| compound | symmetry | system | method | remark | highest-frequency Γ mode without LO–TO splitting [cm⁻¹] |
|---|---|---|---|---|---|
| tetragonal PbSiAs2 | I-42d | - | PET-OMAD-S (machine-learned potential) | without LO-TO splitting | 392 |
| GaAlPAs | R3m | -3% uniaxial strain along [0001] | r2SCAN | without LO-TO splitting | 453 |
| tetragonal AuInSn2 | P4/mmm | - | N12 | without LO-TO splitting | 107 |
| orthorhombic ZnSbI | Cmcm | - | r2SCAN+D3(BJ) | without LO-TO splitting | 224 |